First-principles data

interstitial In atom in amorphous hydrogenated silicon carbonitride, a-SiCN:H, containing 21 at.% H, charge state +1, averaged over cells
functional: DD-PBE0 on r2SCAN geometries
remark: not checked against measurements; the glass is a bond-switching model; the guest binds to a flaw of the glass in some cells; the glass settles at the lowest site, which raises the barrier; a lower path may be missing
energy barrier to migrate 10 Å from the most stable site: 3.04 eV

excess Co atom dissolved in OSG (SiCOH) with 1 methyl : 3 Si, charge state +1, averaged over cells
functional: HSE06 on r2SCAN geometries
remark: not checked against measurements; the glass is a bond-switching model
energy barrier to migrate 10 Å from the most stable site: 0.64 eV

interstitial Ag in fluorinated silica glass (SiOF) containing 7% F, charge state +1, averaged over cells
functional: HSE06 on r2SCAN geometries
remark: not checked against measurements; the glass is a bond-switching model
energy barrier to migrate 10 Å from the most stable site: 0.51 eV

an extra Al atom in hydrogenated amorphous silicon carbonitride (SiCN:H) with 21% H, charge 0, mean over cells
functional: r2SCAN
remark: not checked against measurements; the glass is a bond-switching model; the guest binds to a flaw of the glass in some cells
energy barrier to migrate 10 Å from the most stable site: 4.64 eV

potassium interstitial in amorphous HfSiO4, charge state +1, averaged over cells
functional: DD-PBE0 on r2SCAN geometries
remark: not checked against measurements; a learned potential made the glass; a lower path may be missing
energy barrier to migrate 10 Å from the most stable site: 2.81 eV

calcium interstitial in amorphous ZrO2, charge state +2, averaged over cells
functional: r2SCAN+rVV10 on r2SCAN geometries
remark: not checked against measurements; a learned potential made the glass; a lower path may be missing
energy barrier to migrate 10 Å from the most stable site: 4.17 eV

one extra Ge atom in phosphosilicate glass whose P:Si atomic ratio is 1:8, charge state 0, averaged over cells
functional: HSE06 on r2SCAN geometries
remark: not checked against measurements; the glass is a bond-switching model; a lower path may be missing
energy barrier to migrate 10 Å from the most stable site: 2.49 eV

an extra Sn atom in amorphous SiOCN with 11% H, charge 0, mean over cells
functional: PBEsol on r2SCAN geometries
remark: not checked against measurements; the glass is a bond-switching model; a lower path may be missing
energy barrier to migrate 10 Å from the most stable site: 2.64 eV

added silver atom in amorphous silicon oxycarbide with 9% C and no H, charge state +1, averaged over cells
functional: DD-PBE0 on r2SCAN geometries
remark: not checked against measurements; the glass is a bond-switching model
energy barrier to migrate 10 Å from the most stable site: 0.55 eV

titanium interstitial in amorphous HfSiO4, charge state +3, averaged over cells
functional: r2SCAN
remark: not checked against measurements; a learned potential made the glass
energy barrier to migrate 10 Å from the most stable site: 2.36 eV

one extra Sn atom in phosphosilicate glass whose P:Si atomic ratio is 1:8, charge state 0, averaged over cells
functional: r2SCAN
remark: not checked against measurements; the glass is a bond-switching model; a lower path may be missing; charge or spin leaves the guest in some cells
energy barrier to migrate 10 Å from the most stable site: 3.26 eV

an extra Ca atom in hydrogenated amorphous silicon carbonitride (SiCN:H) with 21% H, charge 0, mean over cells
functional: DD-PBE0 on r2SCAN geometries
remark: not checked against measurements; the glass is a bond-switching model; the guest binds to a flaw of the glass in some cells; may be too low, as a lower state was found
energy barrier to migrate 10 Å from the most stable site: 3.20 eV

nickel interstitial in amorphous GeS2, charge state 0, averaged over cells
functional: HSE06 on r2SCAN geometries
remark: not checked against measurements; a learned potential made the glass; an electronic state is unsure; the guest binds to a flaw of the glass in some cells; charge or spin leaves the guest in some cells
energy barrier to migrate 10 Å from the most stable site: 1.62 eV

a-SiO2 with one OH per six Si and one extra Rh atom, charge state 0, averaged over cells
functional: HSE06 on r2SCAN geometries
remark: not checked against measurements; the glass is a bond-switching model; a lower path may be missing
energy barrier to migrate 10 Å from the most stable site: 1.59 eV

a-SiO2 of ordinary density, built by bond switching, containing one interstitial Co atom, charge state 0, averaged over cells
functional: PBEsol on r2SCAN geometries
remark: not checked against measurements; the glass is a bond-switching model; an electronic state is unsure
energy barrier to migrate 10 Å from the most stable site: 1.89 eV

an extra Y atom in amorphous SiBCN with 8% H, charge +1, mean over cells
functional: r2SCAN
remark: not checked against measurements; the glass is a bond-switching model; the guest binds to a flaw of the glass in some cells; may be too low, as a lower state was found; a lower path may be missing
energy barrier to migrate 10 Å from the most stable site: 4.03 eV

an extra Sn atom in amorphous LaAlO3, charge +2, mean over cells
functional: DD-PBE0 on r2SCAN geometries
remark: not checked against measurements; a learned potential made the glass; a lower path may be missing
energy barrier to migrate 10 Å from the most stable site: 3.12 eV

a-SiO2 of ordinary density, built by bond switching, containing one interstitial Rh atom, charge state 0, averaged over cells
functional: HSE06 on r2SCAN geometries
remark: not checked against measurements; the glass is a bond-switching model
energy barrier to migrate 10 Å from the most stable site: 1.12 eV

a-SiO2 of ordinary density, built by bond switching, containing one interstitial Mo atom, charge state +1, averaged over cells
functional: r2SCAN+rVV10 on r2SCAN geometries
remark: not checked against measurements; the glass is a bond-switching model
energy barrier to migrate 10 Å from the most stable site: 0.74 eV

extra Mn atom in organosilicate glass (SiCOH) with CH2 as a quarter of its bridges, charge state 0, averaged over cells
functional: PBEsol on r2SCAN geometries
remark: not checked against measurements; the glass is a bond-switching model; a lower path may be missing
energy barrier to migrate 10 Å from the most stable site: 2.05 eV

single Y impurity in OSG (SiCOH) with a CH3/Si ratio of 1, charge state +1, averaged over cells
functional: HSE06 on r2SCAN geometries
remark: not checked against measurements; the glass is a bond-switching model; a saddle is unconfirmed; a lower path may be missing
energy barrier to migrate 10 Å from the most stable site: 4.60 eV

nickel interstitial in amorphous WO3, charge state +2, averaged over cells
functional: HSE06 on r2SCAN geometries
remark: not checked against measurements; a learned potential made the glass
energy barrier to migrate 10 Å from the most stable site: 1.89 eV

molybdenum interstitial in amorphous TiSi2O6, charge state 0, averaged over cells
functional: DD-PBE0 on r2SCAN geometries
remark: not checked against measurements; a learned potential made the glass; charge or spin leaves the guest in some cells; an electronic state is unsure
energy barrier to migrate 10 Å from the most stable site: 2.66 eV

Mo atom added to borophosphosilicate glass (3 B : 2 P : 14 Si), charge state 0, averaged over cells
functional: r2SCAN
remark: not checked against measurements; the glass is a bond-switching model; a lower path may be missing; an electronic state is unsure
energy barrier to migrate 10 Å from the most stable site: 4.29 eV